First-principles data

r2SCAN meta-GGA predicts that a Ga atom (bonded to 4 O; 3.44 Å from the defect) at interstitial H (charge +1; as a hydroxyl; nearest metals Zn at 2.3 Å, Ga at 2.4 Å, Zn at 2.8 Å, Zn at 2.9 Å and Zn at 3.1 Å) in underdense amorphous InGaZnO$_{4}$ of density 5.53 g/cm³ (remark: not checked against measurements; a learned potential made the glass; without the cell's charged background, about 0.2 eV higher per unit of positive charge; with the core hole its sign may differ) has an initial-state Ga 1s binding-energy shift (relative to its element's mean in the defect-free film) of 0.07 eV and an initial-state Ga 1s binding-energy shift (relative to the same atom without the defect) of 0.05 eV.

r2SCAN meta-GGA predicts that a Ga atom (bonded to 4 O; 3.93 Å from the defect) at an O vacancy holding one H (charge -1; as H on metal; the missing O was bonded to 4 Ga; nearest metals Ga at 1.9 Å, Ga at 2.1 Å, Ga at 2.2 Å, Ga at 2.3 Å and Ga at 3.2 Å) in glassy Ga$_{2}$O$_{3}$ (remark: not checked against measurements; a learned potential made the glass; metals trap two of the electrons, and in HSE06 such forms are almost never as stable as charge +1; without the cell's charged background, about 0.2 eV higher per unit of positive charge; with the core hole its sign may differ) has an initial-state Ga 1s binding-energy shift (relative to its element's mean in the defect-free film) of -0.29 eV and an initial-state Ga 1s binding-energy shift (relative to the same atom without the defect) of 0.15 eV.

r2SCAN meta-GGA gives a Ga atom (bonded to 4 O; 3.44 Å from the defect) at an O vacancy holding one H (charge -1; as H on metal; the missing O was bonded to 1 In, 1 Ga and 1 Zn; nearest metals Zn at 1.8 Å, In at 2.3 Å, Ga at 2.8 Å, Zn at 3.2 Å and Ga at 3.5 Å) in a-In–Ga–Zn–O with cation ratio In:Ga:Zn = 1:3:2 (remark: not checked against measurements; a learned potential made the glass; metals trap two of the electrons, and in HSE06 such forms are almost never as stable as charge +1; includes a lasting rearrangement of the glass; without the cell's charged background, about 0.2 eV higher per unit of positive charge; with the core hole its sign may differ) an initial-state Ga 1s binding-energy shift (relative to its element's mean in the defect-free film) of 0.55 eV and an initial-state Ga 1s binding-energy shift (relative to the same atom without the defect) of 0.21 eV.

r2SCAN meta-GGA predicts that a Ga atom (bonded to 5 O; 3.14 Å from the defect) at an O vacancy holding two H (charge 0; as two H on metals; the missing O was bonded to 3 Ga; nearest metals Ga at 1.8 Å, Ga at 2.0 Å, Ga at 2.4 Å, Ga at 2.8 Å and Zn at 3.2 Å) in a-In–Ga–Zn–O with cation ratio In:Ga:Zn = 1:4:1 (remark: not checked against measurements; a learned potential made the glass; with the core hole its sign may differ) has an initial-state Ga 1s binding-energy shift (relative to its element's mean in the defect-free film) of -0.02 eV and an initial-state Ga 1s binding-energy shift (relative to the same atom without the defect) of -0.11 eV.

r2SCAN meta-GGA predicts that a Ga atom (bonded to 5 O; 3.71 Å from the defect) at interstitial H (charge -1; as a hydroxyl; nearest metals Ga at 2.4 Å, Ga at 2.5 Å, Zn at 2.5 Å, Ga at 2.7 Å and Ga at 2.9 Å) in amorphous Ga-Zn mixed oxide with a molar Ga-to-Zn ratio of 1:1 (remark: not checked against measurements; a learned potential made the glass; metals trap two of the electrons, and in HSE06 such forms are almost never as stable as charge +1; includes a lasting rearrangement of the glass; without the cell's charged background, about 0.2 eV higher per unit of positive charge; with the core hole its sign may differ) has an initial-state Ga 1s binding-energy shift (relative to its element's mean in the defect-free film) of -0.53 eV and an initial-state Ga 1s binding-energy shift (relative to the same atom without the defect) of 0.00 eV.